| compound | system | theory | remark | result |
|---|---|---|---|---|
| non-crystalline InGaZnO4 formed by cooling at 3 kelvin per picosecond | interstitial H (charge 0; as H on metal; nearest metals Zn at 1.7 Å, In at 2.4 Å, Ga at 2.5 Å, Ga at 2.6 Å and In at 3.0 Å) | LAK on r2SCAN geometries | not checked against measurements; a learned potential made the glass; this form is never the stable one in HSE06 | standard deviation of the full EPR spectrum due to In, Ga and H hyperfine splittings 20.9 mT; rms width of the whole ESR spectrum from In, Ga and H hyperfine coupling with the dominant nucleus omitted 12.1 mT; effective fraction of the ~170-atom cell over which the spin is delocalised (participation ratio) 0.033 |
| amorphous SiO2 with 4.1 OH per 100 Å² of surface | reaction [C7H17NO2Si]H* + MoO2Cl2 → [C7H17NO2Si]MoO2Cl* + HCl at a full inhibitor layer of (3-aminopropyl)triethoxysilane (bound by APTES + H* → SiC7H18NO2* + C2H6O; 1.4 per nm²), supercell area of 1.45 nm² | r2SCAN+rVV10 | one patch of a glass that a learned potential made; the slab has a lower form | reacting H···Cl separation at the transition state 1.54 Å; reacting Mo···N separation at the transition state 2.05 Å; reacting N···H separation at the transition state 1.30 Å; reacting Mo···Cl separation at the transition state 3.89 Å |